Formula; Space group; System; Method; Remark; Result
amorphous oxide with a metal composition of In:Ga:Zn = 10:1:1; -; O atom (bonded to 2 In, 1 Ga and 1 Zn at 1.83 to 2.22 Å), melt-quench model no. 2, without defects; HSE06 on r2SCAN geometries; "such values missed their lab check; a learned potential made the glass; the sign means little, as η is near 1"; ¹⁷O quadrupolar coupling constant C_Q 2.22 MHz
CF4 adsorbed on α-cristobalite SiO2(101) with 2.4 OSiMe3 and 2.4 OH per nm²; -; coverage 0.61 per nm², intact; rev-vdW-DF2//r2SCAN+rVV10; "not checked against measurements; one of several forms of this termination"; adsorbate binding energy Eb (more negative = stronger binding) -0.20 eV
beta-Ga₂O₃; -; hafnium–hydrogen defect pair (Hf_Ga–Hᵢ), charge 0, at a 6-fold site of Ga, Cs symmetry, local vibrational mode: the 2nd highest of 3; PBEsol at r2SCAN's lattice; -; harmonic vibrational frequency (80-site supercell, single k-point) 1234 1/cm
diamond cubic Si; Fd-3m; As on Si's site next to a vacancy of Si, in its lowest form at each charge; HSEsol; -; "(0/+) defect level above the top of the valence band 0.17 eV; pressure coefficient of the energy separation from the VBM up to the (+1/0) level -21 meV/GPa; pressure coefficient of the (+1/0) transition level relative to the conduction band, as depth below the CBM 4 meV/GPa"